Calculated properties

gas-phase reaction Al(N(CH3)2)2(CH3O) → AlH(N(CH3)2)(CH3O) + CH3NCH2
functional: rev-vdW-DF2//PBE0-D3(BJ)
remark: not checked against measurements
reaction enthalpy Δ_rH at T = 298 K: 148.3 kJ mol⁻¹

EtSH adsorbed on bare RuO2(110), coverage 0.85 per nm², intact
functional: r2SCAN+rVV10
remark: the slab's magnetism is unchecked; the slab's magnetism is probably much exaggerated; at best metastable, as a reacted form is lower in r2SCAN+rVV10
E_def,surf: 0.14 eV
adsorbate distortion energy: 0.16 eV
interaction energy of adsorbate and substrate frozen in their adsorbed geometries: -2.25 eV
nonlocal vdW term of the adsorption energy: -0.45 eV

H-precovered Si0.25Ge0.75(001)-(2×1), reaction site excepted, reaction SiHCl3(g) → SiHCl2* + Cl* (dissociative adsorption) at the two atoms of one dimer (bare Si and bare Si), 2.51 nm² cell
functional: HSE06-D3(BJ)//r2SCAN+rVV10
remark: r2SCAN+rVV10 missed its lab check on barriers; one random arrangement of the alloy
ΔE‡ (from the adsorbed state): 0.21 eV
relative energy of the transition state (zero = separated reactants): -0.35 eV
backward reaction barrier: 2.24 eV
overall barrier height, largest energy difference between any state and a later, higher one: 0.21 eV

decomposition of surface-bound CH2 to surface-bound CH and hydrogen adatom on Ir(111)
functional: rev-vdW-DF2
remark: not checked against measurements
surface reaction energy ΔE, each adsorbate in its own cell: -0.74 eV